Compound, Space group, Case, Functional, Remark, Relative energy ΔE with respect to the preferred site at the step [eV]
titanium(III) nitride (TiN), Fm-3m, "adsorbed atomic O on the (100) surface, unreconstructed, with the step along [010], on the vicinal (501) surface with terraces 10.5 Å wide, one O per 8.4 Å of step, with O at the step, bonded to 1 N of the step's foot, 1 Ti of the terrace and 1 Ti of the step's foot", PBEsol, not checked against measurements; on a coarse k-mesh; may be a saddle, 3.34
Ru, P63/mmc, "adsorbed atomic I on the (0001) surface, unreconstructed, with the A step (close-packed, with a square microfacet), on the vicinal (01-19) surface with terraces 10.5 Å wide on average, between A and B steps in turn, one I per 8.1 Å of step, with I at the step, in an hcp hollow, bonded to 2 Ru of the step's edge and 1 Ru of the terrace", PBEsol, not checked against measurements; on a coarse k-mesh; may be a saddle, 0.19